Simulation summary

CsInTe2 [I4/mcm] by r²SCAN => density 5.15 g/cm³, energy above competing phases 14 meV/atom, cohesive energy 2.83 eV/atom